{"compound": "hydroxylated α-Al2O3(0001) (15.3 bridging OH/nm²)", "system": "band of the antisymmetric Hf-Cl stretch of Cl bonded to Hf (one mode per cell) at the reacting site after the step O-H* + HfCl4 → O-HfCl3* + HCl, cell area 1.4 nm²", "method": "DFT (PBEsol)", "remark": "such values missed their lab check in r2SCAN+rVV10; the product may have lower forms; less sure, as it couples to atoms that were held", "harmonic wavenumber [cm-1]": 303}
{"compound": "otherwise hydrogen-saturated 2×1 silicon (001) surface", "system": "band of the rock of SiH2 bonded to Cl and Ge (one mode per cell) at the reacting site after the step SiH2Cl2(g) → SiH2Cl* + Cl* (at neighbouring atoms of two dimers in one row (bare Ge and bare Ge)), cell area 2.4 nm²", "method": "r²SCAN+rVV10", "remark": "the product may have lower forms", "harmonic wavenumber [cm-1]": 475, "harmonic wavenumber with D in place of H [cm-1]": 366}